tetragonal Zr-Cu compound Zr₅Cu₃ (#123) / r²SCAN / a-axis lattice constant: 3.210 Å / unit-cell edge length c: 14.59 Å / crystal density: 7.144 g/cm^3 / ⟨dNN⟩: 2.843 Å
monoclinic Fe-Co-Ni compound Fe₂Co₇Ni₃ (#8) / PBEsol / a-axis lattice constant: 12.85 Å / b: 2.455 Å / unit-cell edge length c: 8.013 Å / crystal density: 9.203 g/cm^3 / ⟨dNN⟩: 2.439 Å / β (conventional cell): 90.13 °
tetragonal V-Co-Al compound VCo₄Al₃ (#123) / r²SCAN / a-axis lattice constant: 2.823 Å / unit-cell edge length c: 11.58 Å / crystal density: 6.617 g/cm^3 / ⟨dNN⟩: 2.458 Å
orthorhombic Ta-Ti-W-Ir compound Ta₃Ti₃WIr₅ (#35), 5 GPa / r²SCAN / a-axis lattice constant: 4.218 Å / b: 12.69 Å / unit-cell edge length c: 6.829 Å / crystal density: 16.64 g/cm^3 / ⟨dNN⟩: 2.641 Å / shortest Ta nearest-neighbour distance: 2.728 Å
rhombohedral scandium indium sulfide ScInS₂ (#160), 3 GPa / HSE06 / a-axis lattice constant: 3.660 Å / unit-cell edge length c: 22.29 Å / crystal density: 4.313 g/cm^3 / ⟨dNN⟩: 2.690 Å / shortest In nearest-neighbour distance: 3.075 Å / longest In–neighbour distance in the first coordination sphere: 3.123 Å
rhombohedral indium zirconium bromide In₂ZrBr₆ (#148) / r²SCAN+rVV10 / a-axis lattice constant: 7.498 Å / unit-cell edge length c: 17.70 Å / crystal density: 4.627 g/cm^3 / ⟨dNN⟩: 2.778 Å
hexagonal Cd₃S₂Se (#186) / r²SCAN / a-axis lattice constant: 4.227 Å / unit-cell edge length c: 20.66 Å / crystal density: 4.989 g/cm^3 / ⟨dNN⟩: 2.568 Å
orthorhombic titanium chromium niobium oxide TiCr₂NbO₈ (#21), 3 GPa / r²SCAN / a-axis lattice constant: 5.364 Å / b: 9.419 Å / unit-cell edge length c: 5.355 Å / crystal density: 4.576 g/cm^3 / ⟨dNN⟩: 1.920 Å / shortest O nearest-neighbour distance: 1.891 Å
rhombohedral potassium thallium iodide KTlI₂ (#166) / HSE06 / a-axis lattice constant: 5.043 Å / unit-cell edge length c: 24.77 Å / crystal density: 4.541 g/cm^3 / ⟨dNN⟩: 3.568 Å / shortest K nearest-neighbour distance: 3.568 Å / longest K–neighbour distance in the first coordination sphere: 3.568 Å
orthorhombic CSi₄ (#44), +3% isotropic strain within the (001) plane / r²SCAN / a-axis lattice constant: 3.605 Å / b: 18.16 Å / unit-cell edge length c: 4.937 Å / crystal density: 2.556 g/cm^3 / ⟨dNN⟩: 2.076 Å / shortest C nearest-neighbour distance: 1.931 Å
monoclinic Rh-Co compound RhCo₆ (#12), +0.5% isotropic strain within the (001) plane / r²SCAN / a-axis lattice constant: 10.95 Å / b: 2.570 Å / unit-cell edge length c: 6.161 Å / crystal density: 9.414 g/cm^3 / ⟨dNN⟩: 2.476 Å / shortest Co nearest-neighbour distance: 2.452 Å
trigonal GaBNSb (#156), 3 GPa / r²SCAN+rVV10 / a-axis lattice constant: 3.226 Å / unit-cell edge length c: 19.76 Å / crystal density: 6.052 g/cm^3 / ⟨dNN⟩: 1.982 Å / shortest Ga nearest-neighbour distance: 1.899 Å / longest Ga–neighbour distance in the first coordination sphere: 3.483 Å